Computed values

HfN (Fm-3m), Cd diffusion via vacancies, substitutional on the N site, paired with V_N / PBEsol on r2SCAN geometries (remark: the same calculation in r2SCAN missed its lab check) / activation energy of diffusion at a fixed vacancy concentration 3.00 eV
RuAl (Pm-3m), Ti diffusion via vacancies, Ti substituting for Ru together with an Ru vacancy as the initial state, whose lowest-energy solute-vacancy complex places Ti on an Al site / DFT-r2SCAN (remark: this method missed its lab check; an upper bound) / activation energy of diffusion at a fixed vacancy concentration 1.88 eV
Ti2CN (I41/amd), Mg diffusion via vacancies, ordered alloy, substitutional on the Ti site, paired with a Ti vacancy / PBEsol on r2SCAN geometries (remark: the same calculation in r2SCAN missed its lab check) / activation energy of diffusion at a fixed vacancy concentration 4.57 eV
NbAl3 (I4/mmm), Ca diffusion via vacancies, substitutional on the Al site, paired with V_Al / DFT-r2SCAN (remark: this method missed its lab check) / activation energy of diffusion at a fixed vacancy concentration 1.52 eV
RuSi (Pm-3m), Ni diffusion via vacancies, substitutional on the Si site, paired with V_Si / PBEsol on r2SCAN geometries (remark: the same calculation in r2SCAN missed its lab check; may not be converged with the cell's size) / activation energy of diffusion at a fixed vacancy concentration 3.14 eV
TiB2 (P6/mmm), vanadium diffusion via vacancies, substitutional on the Ti site, paired with V_Ti / PBEsol on r2SCAN geometries (remark: the same calculation in r2SCAN missed its lab check; may not be converged with the cell's size) / activation energy of diffusion at a fixed vacancy concentration 6.12 eV
IrO2 (P42/mnm), Co migration by the vacancy mechanism, on Ir's site, paired with a vacancy of Ir / optB86b-vdW on r2SCAN geometries (remark: the same calculation in r2SCAN missed its lab check; a lower path may be missing) / activation energy of diffusion at a fixed vacancy concentration 4.07 eV
NbB2 (P6/mmm), Ga migration by the vacancy mechanism, on Nb's site, paired with a vacancy of Nb / DFT-r2SCAN (remark: this method missed its lab check; the ideal crystal is unstable in this method) / activation energy of diffusion at a fixed vacancy concentration 4.11 eV
NbN (P-6m2), Ca diffusion via vacancies, substitutional on the Nb site, paired with V_Nb / optB86b-vdW on r2SCAN geometries (remark: the same calculation in r2SCAN missed its lab check; a structure wasn't relaxed in its final electronic state) / activation energy of diffusion at a fixed vacancy concentration 2.36 eV
Ni2Al3 (P-3m1), Si diffusion via vacancies, substitutional on the Al site, paired with V_Al / RPBE on r2SCAN geometries (remark: the same calculation in r2SCAN missed its lab check) / activation energy of diffusion at a fixed vacancy concentration 0.90 eV
IrAl (Pm-3m), Mo diffusion via vacancies, substitutional on the Al site, paired with V_Al / optB86b-vdW on r2SCAN geometries (remark: the same calculation in r2SCAN missed its lab check) / activation energy of diffusion at a fixed vacancy concentration 3.14 eV
V2N (P-31m), Ga diffusion via vacancies, on the V sublattice, in a pair with one V vacancy / DFT-r2SCAN (remark: this method missed its lab check) / activation energy of diffusion at a fixed vacancy concentration 2.38 eV
Pd2Si (P-62m), Co diffusion via vacancies, substitutional on the Pd site, paired with V_Pd / PBEsol on r2SCAN geometries (remark: the same calculation in r2SCAN missed its lab check; a lower path may be missing) / activation energy of diffusion at a fixed vacancy concentration 1.62 eV
Ti3SiC2 (P63/mmc), Hf migration by the vacancy mechanism, on Si's site, paired with a vacancy of Si / RPBE on r2SCAN geometries (remark: the same calculation in r2SCAN missed its lab check) / activation energy of diffusion at a fixed vacancy concentration 1.05 eV
NiSi2 (Fm-3m), Rh diffusion via vacancies, substitutional on the Si site, paired with V_Si / RPBE on r2SCAN geometries (remark: the same calculation in r2SCAN missed its lab check; a lower, disordered structure isn't counted; may not be converged with the cell's size; an upper bound) / activation energy of diffusion at a fixed vacancy concentration 1.53 eV
MoP (P-6m2), Ge diffusion via vacancies, substitutional on the Mo site, paired with V_Mo / optB86b-vdW on r2SCAN geometries (remark: the same calculation in r2SCAN missed its lab check; a structure wasn't relaxed in its final electronic state; an upper bound) / activation energy of diffusion at a fixed vacancy concentration 3.51 eV